Simulation summary

Crystal & Space group & System & experimental value & Method & Remark & net spin moment [μB per atom] \\
\hline
CaMn2O5 & Pmmn & +2% uniaxial strain along [001] & - & HSE06 & - & 0.00 \\
MnNi2 & P21/m & +3% uniaxial strain along [100] & - & r2SCAN & doubtful: the cells may be in different spin or electronic states, so their differences needn't come from the stated change & 0.05 \\
Fe3Si & Fm-3m & - & saturation moment per atom 1.2 μB (DO3, extrapolated to 0 K) & revTPSS & - & 1.26 \\
alpha-MoNiO$_{4}$ & C2/m & under biaxial strain of +0.8% in the (100) plane & - & r²SCAN+rVV10 & - & 0.33 \\
orthorhombic AgCoBa$_{2}$N$_{2}$ & Pmmm & - & - & PBEsol & - & 0.00 \\
tetragonal VBaP$_{2}$ & P4/nmm & - & - & r2SCAN & - & 0.25 \\
monoclinic In$_{2}$AlCu$_{3}$Co$_{6}$ & C2/m & - & - & HSE06 & - & 0.84 \\
orthorhombic Co$_{5}$Si$_{3}$ & Cmmm & lattice parameters set to Co$_{5}$Ge$_{3}$ values & - & LDA & - & 0.00 \\